Computed values

Pd(111) (clean surface), Al atom (in C2H6Al; bonded to 2 C, and to 3 Pd of the surface) of the adsorbed product of the step AlMe3 → AlMe2* + Me*, surface concentration Γ = 0.95 nm⁻²
functional: PBEsol ΔSCF on r²SCAN+rVV10 geometries
remark: its lab check passed, but had no case like this; its calibration, in a metal, may not carry over; the product may have lower forms
core-level Al 2p3/2 binding energy (from the Fermi level, calibrated to one measured line): 72.58 eV